Task: estimate the r2SCAN result for a free-standing 4.8 nm thick (110) film of CuAl2 (I4/mcm) (45 atomic layers, both faces Al-terminated and cut 1.35 Å above the next Al layer, 300 K, current along [001], by projection on atomic spheres).
Answer: G_layer/G_total (ballistic, layer 31 from the top, Cu) 5.0 %, G_layer/G_total (ballistic, layer 32 from the top, Al) 1.0 %, G_layer/G_total (ballistic, layer 33 from the top, Al) 2.0 %, G_layer/G_total (ballistic, layer 34 from the top, Al) 1.0 %, G_layer/G_total (ballistic, layer 35 from the top, Cu) 5.0 % and G_layer/G_total (ballistic, layer 36 from the top, Al) 1.0 %

Task: estimate the r2SCAN result for an isolated 4.06 nm thick (110) slab of ScAl (No. 221) (decomposed using atomic-sphere projections, conduction along [001] at 300 K, film of 17 atomic planes).
Answer: fraction of the ballistic conductance carried by layer 13 from the top (Al/Sc) 5.4 %, fraction of the ballistic conductance carried by layer 14 from the top (Al/Sc) 4.6 %, fraction of the ballistic conductance carried by layer 15 from the top (Al/Sc) 5.6 %, fraction of the ballistic conductance carried by layer 16 from the top (Al/Sc) 7.3 % and fraction of the ballistic conductance carried by layer 17 from the top (Al/Sc) 6.9 %

Task: estimate the r2SCAN result for an isolated 1.09 nm thick (0001) slab of TaSi2 (tantalum disilicide) (No. 180) (decomposed using atomic-sphere projections, conduction along [11-20] at 300 K, film of 5 atomic planes).
Answer: fraction of the ballistic conductance carried by layer 1 from the top (Ta/Si) 32.1 %, fraction of the ballistic conductance carried by layer 2 from the top (Ta/Si) 15.4 %, fraction of the ballistic conductance carried by layer 3 from the top (Ta/Si) 11.0 %, fraction of the ballistic conductance carried by layer 4 from the top (Ta/Si) 12.2 % and fraction of the ballistic conductance carried by layer 5 from the top (Ta/Si) 29.4 %

Q: What does r2SCAN give for a free-standing 3.07 nm thick (111) film of Al3Sc (Pm-3m) (13 atomic layers, with 3.5 F atoms/nm² adsorbed in an ordered layer on the top face, 300 K, current along [10-1], by projection on atomic spheres)?
A: The fraction of the ballistic conductance carried by layer 12 from the top (Al/Sc) is 7.9 % and the fraction of the ballistic conductance carried by layer 13 from the top (Al/Sc) is 8.5 %.